Simulation summary

With Boltzmann transport with scattering in proportion to the density of states (r2SCAN's bands fitted to HSE06's, with spin-orbit coupling), we obtain for MgLi<sub>2</sub>H<sub>4</sub> (Pbam, orthorhombic) a thermoelectric power for 10²¹ electrons/cm³ at 600 K assuming a relaxation time inversely proportional to the density of states of -3 μV/K and a S (p-type, 10²¹ cm⁻³, 600 K, 1/τ ∝ DOS) of 16 μV/K.